First-principles data

Within ωB97M-V/SMD//B3LYP-D4 with no outer waters, the [Fe(C₅HF₆O₂)(H₂O)₄]²⁺ complex in water (octahedral, sextet, ligand bound by 2 carbonyl O; ligand, in any protonation state: hexafluoroacetylacetonate) is found to have a lowest Wiberg bond order from Fe to the ligand's carbonyl O of 0.31, a highest Wiberg bond order from Fe to the ligand's carbonyl O of 0.34, a minimum iron–water Wiberg bond index of 0.24 and a highest WBI among the Fe–H2O bonds of 0.25.